DFT results

compound & symmetry & system & functional & result & expt. \\
\hline
ordered In$_{0.5}$Ga$_{0.5}$As & No. 156 & +0.75% biaxial strain in the (11-20) plane & DFT-HSE06 & calculated smallest direct gap 0.299 eV & unstrained In0.5Ga0.5As (alloy, F-43m): band gap 0.75 eV \\
VGe3 & Pm-3n & +0.75% uniaxial strain along [111] & DFT-PBEsol & volume 16 Å³ per atom & - \\